Calculated properties

Q: What does LDA give for InPtMg (100) [I4mm, no. 107] (slab thickness = 15.6 Å) (remark: doubtful: it includes the strain energy of another functional's geometry)?
A: The surface energy γ is 1.35 J/m^2.

Task: estimate the GAM result for Al5Zn2Ba (100) [Immm, no. 71] (slab thickness = 10.6 Å).
Answer: work function φ 3.50 eV